Simulation summary

| Compound | Method | a [angstrom] | measured |
|---|---|---|---|
| 3C-SiC | PBE | 4.379 | a = 4.36 Å (3C, 300 K) |